First-principles data

LaGaTe2 [Pmc2_1] was studied in HSE06, where its formation energy equals -1.22 eV/atom.
Within r²SCAN+U, Ni34Zr3O40 [I4/mmm] is found to have a formation energy of -1.45 eV/atom.
Within HSE06, ordered AlAs0.5P0.5 [P-4m2] is found to have a formation energy of -0.67 eV/atom.
Y5Al2O2 [Imma] was studied in r2SCAN, where its formation energy equals -1.56 eV/atom.
HgNb6Te8 [P-3] was studied in r²SCAN+rVV10, where its formation energy equals -0.53 eV/atom.
Within r2SCAN, ZnAl2GeN4 [Pmn2_1] is found to have a formation energy of -0.99 eV/atom.
Ba3Si4P6 [P2_1/m] was studied in r²SCAN+rVV10, where its formation energy equals -0.83 eV/atom.
Within HSE06+D3, CuBe2GaTe4 [I-42m] is found to have a formation energy of -0.38 eV/atom.
chalcopyrite CuBSe2 [I-42d] was studied in r²SCANh, where its formation energy equals -0.23 eV/atom.
BaMg2O3 [P-3m1] was studied in r2SCAN, where its formation energy equals -2.57 eV/atom.
Experimentally, Ca3WO6 (P21/c) has a formation enthalpy of -2933 kJ/mol (298 K). double perovskite Ca3WO6 was studied in HSE06, where its formation energy equals -2.85 eV/atom.
LiPF6·3H2O [P6_3mc] was studied in r²SCAN+rVV10, where its formation energy equals -1.98 eV/atom.
Bi5O7(NO3) [P21/c] was studied in r2SCAN, where its formation energy equals -1.12 eV/atom.
La3ScO6 [R-3] was studied in HSE06, where its formation energy equals -3.57 eV/atom.
Within r²SCAN+rVV10, InAlS3 [P6_1] is found to have a formation energy of -1.02 eV/atom.
TaV2C [P4/nmm] was studied in r2SCAN, where its formation energy equals -0.42 eV/atom.
PdCu5Ga2 [Pbam] was studied in r2SCAN, where its formation energy equals -0.19 eV/atom.
Within r2SCAN, Ba3Au8 [C2/m] is found to have a formation energy of -0.68 eV/atom.
Within r2SCAN, NbO(PO4) [Cc] is found to have a formation energy of -2.68 eV/atom.
In the lab, K2SO3 (P-3m1) shows a formation enthalpy of -266.9 kcal/mol (hexagonal). K2SO3 [P-3m1] was studied in r2SCAN, where its formation energy equals -1.86 eV/atom.
CsAlS2 [C2/c] was studied in r²SCAN+rVV10, where its formation energy equals -1.56 eV/atom.
La3BiO6 [I2_13] was studied in r2SCAN, where its formation energy equals -3.06 eV/atom.
Hg2Mo2O7 [P-1] was studied in r2SCAN, where its formation energy equals -1.64 eV/atom.
Within HSE06, CuIn3P2S2 [P-4m2] is found to have a formation energy of -0.47 eV/atom.
Within PBEsol, Ba3Au4Sn4 [Immm] is found to have a formation energy of -0.66 eV/atom.
ordered Cd0.75Zn0.25S [I-42m] was studied in r2SCAN, where its formation energy equals -0.84 eV/atom.
Experiment gives NaAlO2 (Pna21) a formation enthalpy of -273 kcal/mol (298 K). alpha-NaAlO2 [R-3m] was studied in r2SCAN, where its formation energy equals -2.79 eV/atom.
Within r2SCAN, Pd2AsTe [P2_1/c] is found to have a formation energy of -0.33 eV/atom.
Within r2SCAN, NaAgGa2O4 [I-4] is found to have a formation energy of -1.69 eV/atom.
Within r2SCAN, YPt2Sn [P6_3/mmc] is found to have a formation energy of -1.08 eV/atom.
K6Si10O23 [Amm2] was studied in r2SCAN, where its formation energy equals -2.82 eV/atom.
Within r2SCAN, RbSc(SeO3)2 [R-3] is found to have a formation energy of -1.80 eV/atom.